Calculated properties

Compound & System & Method & Remark & ¹⁷O quadrupolar coupling constant C_Q [MHz] \\
\hline
amorphous InGaZnO4 of low density (5.53 g/cm³) & O atom (bonded to 1 Ga and 2 Zn; 2.88 Å from the defect) at an O vacancy (charge 0; the missing O was bonded to 1 Ga and 2 Zn; nearest metals Zn at 1.7 Å, Ga at 1.9 Å, Zn at 2.5 Å, Zn at 3.3 Å and Ga at 3.8 Å) & HSE06 on r²SCAN geometries & such values missed their lab check; a learned potential made the glass; it may ionize in a larger cell & 4.81 \\
In-Ga-Zn oxide (amorphous, 2:1:1 metal atomic ratio) & O atom (bonded to 2 In and 1 Ga at 1.88 to 2.12 Å), quenched, defect-free, sample ID 6 & r²SCAN with semicore states & such values missed their lab check; a learned potential made the glass & 5.37 \\
amorphous In-Ga-Zn oxide (In:Ga:Zn = 5:1:6) & O atom (bonded to 4 Zn; 2.61 Å from the defect) at an O vacancy (charge +2; the missing O was bonded to 1 In, 1 Ga and 2 Zn; nearest metals Zn at 2.0 Å, Ga at 2.1 Å, In at 2.3 Å, Zn at 2.8 Å and Zn at 3.0 Å) & HSE06 on r²SCAN geometries & such values missed their lab check; a learned potential made the glass & -2.12 \\
amorphous-phase Ga$_{2}$O$_{3}$ & O atom (bonded to 3 Ga at 1.85 to 1.91 Å), quenched, defect-free, sample ID 2 & LAK on r²SCAN geometries & such values missed their lab check; a learned potential made the glass & 4.96 \\